r²SCAN+rVV10 predicts that the band of the Si-H stretch of SiH bonded to three Si (2 modes per cell) beside the reacting site before the step SiH2Cl2(g) → SiH2Cl* + Cl* (at two bonded surface atoms (bare Si and bare Ge)) on (110)-oriented silicon with hydrogen surface termination outside the reaction site (computational cell 1.3 nm² in area) has an avg. bond length (stretching bonds) of 1.496 Å and a Cartesian interatomic force constant along the bond of 15.7 eV/Å².
HISS predicts that germanium replacing hafnium in ordered Hf0.5Zr0.5O2 (Pc, No. 7) (N↑ − N↓ equivalent to 1 μB at q = +1 and 0 μB at q = 0) (remark: such values missed their lab check) has a vertical emission energy for radiative electron capture at charge state +1 of 3.71 eV.
TASK predicts that near-interface V_S, amorphous Al2O3 on 1L MoS2 (1.5 Å inside the 1L-MoS2 from interface 1, site with 3 bonds to Mo) (remark: one site in one model; shallow levels aren't counted; a broken-symmetry spin state) has a charge state of lowest formation energy for EF at the MoS2 monolayer VBM of 0.00 e and an equilibrium charge state (EF at the 1L-MoS2 CBM) of -1 e.
binary-encounter-Bethe (BEB) theory on G0W0 levels//ωB97X-D3(BJ) predicts that gaseous BMe3(SMe2) (name: (dimethyl sulfide)trimethylboron) (remark: this method missed its lab check) has a peak electron-impact total ionization cross section (TICS) of 22.8 Å².
r²SCAN ΔSCF on r²SCAN+rVV10 geometries predicts that an O atom (in C3H10NOSn; bonded to H and Sn, and to Zn of the surface) of the adsorbed product of the step O-SnMe(NMe2)2* + H2O → O-SnMe(NMe2)(OH)* + HNMe2 (earlier: SnMe(NMe2)3 binds at O-H and loses NMe2 as HNMe2) on hydroxylated wurtzite ZnO(0001) with a bridging OH density of 5.6 × 10¹⁴ cm⁻² (adsorbed at an areal density of 0.92/nm²) (remark: its lab check passed, but had no case like this; the slab has an unscreened polarization field; the product may have lower forms) has a final-state contribution to the O 1s core-level shift relative to the substrate peak of 0.93 eV.
HSE06-D3(BJ)//r²SCAN+rVV10 with a ωB97M-V cluster correction gives the etch step (*N)2(*NH)SiF + HF(g) + H2O(g) → (*N)(*NH)SiF2 + *NH + H2O(g) (HF breaking the Si-N back bond (to *N), with H2O as the proton's relay) on (0001)-oriented β-Si3N4 capped with F and NH at respective areal densities of 6.0 and 6.0 per nm² (simulation box with 1.50 nm² in-plane area) (remark: not checked against measurements) a combined adsorption energy E_ads of both molecules in the pre-reaction complex (negative if favourable) of -0.88 eV, an energy of reaction for infinitely separated reactants and products of 0.13 eV and a ΔE (separated reactants → adsorbed products) of -0.27 eV.
HSE06 hybrid DFT predicts that N on O's site next to S on O's site in α-quartz SiO2 (P3221) (in its lowest form at each charge) (remark: its two charges lie on unlike sites or axes; not checked against measurements) has a trap level Et − Ev (0/-) of 3.69 eV, a pressure coefficient of the (0/-1) transition level relative to the valence band maximum of 27 meV/GPa and a pressure coefficient of the energy separation from the (0/-1) level up to the CBM of 78 meV/GPa.
PBEsol ΔSCF on r²SCAN+rVV10 geometries predicts that an O atom (bonded to H and C; donating an H bond to O) of intact adsorbed HCOOH on clean β-Ga2O3(010) surface (adsorbed at an areal density of 0.73/nm²) (remark: not checked against measurements; the surface is metastable, as it has a lower form; at best metastable, as a reacted form is lower; a bond of the surface opens) has an O 1s core-electron binding energy shift (ΔCEBE) relative to the O with bonded neighbours H and C in HCOOH vapour of -2.95 eV.
RPBE//rev-vdW-DF2 predicts that the formation of atomic boron and hexafluoroacetylacetonate from BOC(CF3)(CHC(CF3)(O)) on Rh(100) (all species adsorbed) (hfac: hexafluoroacetylacetonate) (remark: not checked against measurements) has a reaction energy at infinite separation of the adsorbed species of 0.08 eV.
ωB97M-V//ωB97X-D3(BJ) gives the protolytic elimination of HCl from VOCl3 + HI to form VOCl2I in the gas phase an Eckart tunneling correction factor for the highest transition state at 100 °C of 1.3, an Eckart tunneling correction factor for the highest transition state at 200 °C of 1.2, an Eckart tunneling correction factor for the highest transition state at 300 °C of 1.1 and an Eckart tunneling correction factor for the highest transition state at 400 °C of 1.1.
rev-vdW-DF2 predicts that the reaction CH3CH2OH* + Cl* → CH3CH2O* + HCl* on Ru(0001) precovered with 5.9 Cl per nm² (1.02 nm² cell) (remark: this method missed its lab check on clean surfaces' barriers) has an Ea relative to separately adsorbed reactants of 1.77 eV, a reverse barrier referenced to the products adsorbed separately of 0.75 eV and a coverage-induced shift of the transition-state energy from its clean-surface value, both relative to the gas phase of 0.44 eV.
rev-vdW-DF2 gives CHCCH adsorbed on Al/Ru-terminated RuAl(110) (remark: this method missed its lab check) an E_form using CH4 gas and H2 gas as references of 3.58 eV.
PBEsol on rescaled r²SCAN geometries gives the bromine interstitial in AlCo (Pm-3m, No. 221) (HBr/H2 atmosphere at 1 bar per gas, in the absence of compound formation) (remark: not checked against measurements; run without spin, though r2SCAN would give the crystal moments; the small cell strains the interstitial, raising its energy) a base-10 logarithm of the solid solubility of bromine at 100 °C in atoms per matrix atom of -137.2, a base-10 logarithm of the solid solubility of bromine at 400 °C in atoms per matrix atom of -78.3 and a base-10 logarithm of the solid solubility of bromine at 800 °C in atoms per matrix atom of -50.9.
r2SCAN meta-GGA gives a regular Si-Si bond near the interface of SiO2 on Si0.5Ge0.5(001) strained to Si (1.6 Å into the Si0.5Ge0.5 from interface 1, total charge 0, reaction: Si-Si + HCl → Si-Cl + H-Si) (remark: one path at one site in one model; not checked against measurements) a relative energy of the initial state (zero: separated neutral site and HCl gas molecule) of 0.51 eV and a relative energy of the final state (zero: separated neutral site and HCl gas molecule) of 1.01 eV.
HSE06 ΔSCF gives a Si atom (bonded to 1 H at 1.50 Å and 4 O at 1.68 to 1.76 Å; bonded to the added H; 3.3 Å into the amorphous SiO2 from the interface) at interstitial H (charge -1; 4.5 Å into the amorphous SiO2 from the interface) in a stack of SiO2 on Si0.75Ge0.25(001) strained to Si (remark: atoms' shifts narrowly missed their lab check; one small model of the interface; the alloy is an ordered stand-in; the frozen core made Si's shifts 12% too large in test molecules; includes this model's interface dipole) an EB(Si 2p) − ⟨EB⟩(Si 2p inside defect-free Si0.75Ge0.25) of 1.72 eV.
PBEsol + harmonic transition-state theory on rescaled r²SCAN geometries and vibrations predicts that S migration by the interstitial mechanism in ZrSi2 (Cmcm) (at rest S takes a site of Si and pushes that atom out, in the fastest direction, along [100], under 1 bar of S2, as if the solution stayed dilute and no compound formed) (remark: not checked against measurements; one saddle of the network is mostly a move of host atoms, with an assumed prefactor) has a base-10 logarithm of the permeability in atoms per meter per second at 100 °C of -28.3, a base-10 logarithm of the permeability in atoms per meter per second at 400 °C of -7.9 and a base-10 logarithm of the permeability in atoms per meter per second at 800 °C of 1.6.
DFT (PBEsol) predicts that randomly distributed substitutional Ni on Ti sites in TiSi2 (Fddd, No. 70) (Ti-site fraction 9%, overall site fraction 2.9/100) has a r.m.s. atomic displacement √⟨u²⟩ relative to the lattice sites of 0.05 Å and a largest principal strain against the perfect crystal at equal volume, in any cell, uncertain by up to 2 points of 0.5 %.
r2SCAN meta-GGA predicts that a substitutional iron dopant in diamond (C) (most stable geometry for each charge state) has a relaxation volume of the defect with charge +1, electron chemical potential at the VBM of 8.2 Å^3, a trace of the relaxation volume tensor for q = +1, EF at the CBM of 9.0 Å^3, a lower bound over defect orientations of the formation energy change per unit tensile biaxial strain in the (001) plane, charge +1, Fermi level at VBM of -431 meV/%, a maximum dE_f/dε over defect orientations for biaxial tensile strain in the (001) plane, q = +1, EF at the VBM of -376 meV/%, a strain sensitivity of the defect formation energy under [110] uniaxial tensile stress, signed minimum over orientations (q = +1, Fermi level at VBM) of -213 meV/% and an upper limit over orientations of the formation energy vs. tensile strain slope, uniaxial stress along [110], charge +1, Fermi energy at the valence band edge of -186 meV/%.
RPBE//rev-vdW-DF2 gives AlH2(ads) → AlH(ads) + H(ads) on Al-terminated Ni2Al3(10-11) a forward activation barrier from the adsorbed reactant of 0.14 eV.
PBEsol at r²SCAN's lattice predicts that antisite sulfur on the zinc sublattice in sphalerite (ZnS) (charge state 0, C_3v symmetry) (remark: the structure may be metastable in r2SCAN; the structure changed as it relaxed; may depend on the cell's size and k-points) has an interatomic distance d_S–S from the defect S, averaged over 3 adjacent S atoms of 2.340 Å.
r2SCAN meta-GGA predicts that scandium replacing ruthenium in TiRu (Pm-3m, No. 221) (remark: not checked against measurements; may not be converged with the cell's size) has a dissolution energy of Sc with elemental bulk Sc and Ru as reference states of 2.88 eV.
r2SCAN meta-GGA predicts that silver diffusion by exchange with a vacancy in NbC (Fm-3m, No. 225) (substituting for Nb, as a complex with a vacant Nb site) (remark: not checked against measurements; the host rearranges differently round the pair and the lone vacancy) has a solute–vacancy binding energy (positive = attractive) of 0.03 eV.
HSE06 hybrid DFT gives hafnium replacing aluminum in ordered In0.5Al0.5P (P-4m2, No. 115) (Δμi = 0 for all elements, relative to the elemental phases) (remark: a hybrid suits this metal reservoir poorly; not checked against measurements) a formation energy for EF in the middle of the band gap of 0.57 eV, a defect charge state q (EF at midgap) of 1 e, an E_form at the VBM (q = +1) of -0.56 eV and an E_form at the VBM (q = 0) of 1.18 eV.
r²SCAN+rVV10 predicts that one H atom on free-standing graphene with a 21.8° tilt boundary of pentagons and heptagons (remark: r2SCAN+rVV10 missed the one such barrier measured; bonds of the sheet break open) has an energy of the membrane-crossing transition state relative to the separated atom and sheet of 1.35 eV, an energy of the penetration transition state referenced to ½ H2 of 3.68 eV and a transition-state energy for passing through, relative to an adatom on the pristine sheet of 2.20 eV.